| compound | case | functional | remark | energy of the uncleaved crystal above the bulk monoclinic phase (space group P21/c) [meV per cation] |
|---|---|---|---|---|
| t-ZrO2 (100) slab in vacuum (P42/nmc, 4 cation layers) | indices based on a 3.6 × 3.6 × 5.2 Å unit cell, bare surfaces | PBEsol on r2SCAN+rVV10 geometries | not checked against measurements | 78.7 |
| free-standing (111) slab of nonpolar orthorhombic (Pbcn) HfO2 with 4 cation layers | indices based on a 4.9 × 5.7 × 5.2 Å unit cell, bare surfaces | r2SCAN on r2SCAN+rVV10 geometries | not checked against measurements | 92.7 |